Simulation summary

At the r2SCAN+U level, BiVO5 in C2/c, no. 15 shows a theoretical minimum direct band gap of 1.34 eV. At the r2SCAN level, SrRh3O6 in P21/m, no. 11 shows an average surface energy of the equilibrium crystal shape of 0.98 J/m², a fractional area of the dominant set of symmetry-equivalent faces on the Wulff polyhedron of 48 %, a degree of flatness of the equilibrium particle shape of 1.95, an elongation of the Wulff polyhedron of 1.03 and a formation energy E_f of 5 nm NPs of -1.261 eV per atom.